{"compound": "tetragonal BaCdBiF", "space_group": "P4/nmm", "method": "DFT-r2SCAN", "formation energy [eV/atom]": -1.95}
{"compound": "trigonal Nb3Mn5Co3Ga", "space_group": "P3m1", "method": "PET-OMat-S (machine-learned potential)", "formation energy [eV/atom]": -0.19}
{"compound": "orthorhombic Cu2Sc4AsPSe4", "space_group": "C222", "method": "DFT-HSE06", "remark": "doubtful: it includes the strain energy of another functional's geometry", "formation energy [eV/atom]": -1.17}
{"compound": "Hf2Fe2In", "space_group": "P4/mbm", "method": "AM05", "remark": "doubtful: it includes the strain energy of another functional's geometry", "formation energy [eV/atom]": -0.19}
{"compound": "tetragonal CoNi12Li3", "space_group": "P4/mmm", "method": "DFT-PBEsol", "formation energy [eV/atom]": 0.04}
{"compound": "Mg2LaBiO6", "space_group": "R3", "method": "MS0", "formation energy [eV/atom]": -2.42}
{"compound": "orthorhombic Sc4AsTeSeS", "space_group": "Imma", "system": "100% unlike-species pairs, Imma ordering", "method": "DFT-r2SCAN", "formation energy [eV/atom]": -1.75}
{"compound": "WSnS2Se2", "space_group": "P-3m1", "method": "rVV10", "formation energy [eV/atom]": -0.31}
{"compound": "orthorhombic CdPtSi", "space_group": "Pnma", "method": "DFT-PBEsol", "formation energy [eV/atom]": -0.42}
{"compound": "orthorhombic CdHg3PbSe5", "space_group": "Imm2", "method": "PET-MAD-S 1.6 (machine-learned potential)", "formation energy [eV/atom]": -0.38}
{"compound": "monoclinic In4SiS4", "space_group": "Cc", "method": "DFT-PBEsol", "formation energy [eV/atom]": -0.43}
{"compound": "rhombohedral CaAgTeBr", "space_group": "R-3m", "method": "PET-MAD-S 1.6+D3(BJ) (machine-learned potential)", "formation energy [eV/atom]": -1.44}